When AgAlSnTeS3 (space group P1) is calculated with LDA (remark: doubtful: it includes the strain energy of another functional's geometry), the formation energy is -0.51 eV atom⁻¹.
We ran MACE-MPA-0 (machine-learned potential) on trigonal CdTiSeO6 (space group P312) and found that its formation energy is -1.67 eV atom⁻¹.
When triclinic CaMg3Ta2N6 (space group P1) is calculated with PET-OMat-S (machine-learned potential), the formation energy is -1.16 eV atom⁻¹.
When monoclinic Na2CaCl4 (space group C2/m) is calculated with HSE06, the formation energy is -2.19 eV atom⁻¹.